Calculated properties

Sr3MgAl (Cmcm, #63) / r2SCAN meta-GGA / strontium 4d density of states at the Fermi energy per eV per strontium atom: 0.62 / aluminum 3p density of states at the Fermi energy per eV per aluminum atom: 0.94
LaMnAs2 (P4/nmm, #129) / r2SCAN meta-GGA / lanthanum 5d density of states at the Fermi energy per eV per lanthanum atom: 0.37 / lanthanum 4f density of states at the Fermi energy per eV per lanthanum atom: 0.077 / manganese 3d density of states at the Fermi energy per eV per manganese atom: 0.54 / arsenic 4s density of states at the Fermi energy per eV per arsenic atom: 0.016 / arsenic 4p density of states at the Fermi energy per eV per arsenic atom: 0.17
V2RhPd3 (Pmm2, #25) / r2SCAN meta-GGA / vanadium 3d density of states at the Fermi energy per eV per vanadium atom: 1.27 / rhodium 4d density of states at the Fermi energy per eV per rhodium atom: 0.43 / palladium 4d density of states at the Fermi energy per eV per palladium atom: 0.30
Ti2NiIr (Fmmm, #69) / r2SCAN meta-GGA / titanium 3d density of states at the Fermi energy per eV per titanium atom: 1.14 / nickel 3d density of states at the Fermi energy per eV per nickel atom: 0.75 / iridium 5d density of states at the Fermi energy per eV per iridium atom: 0.21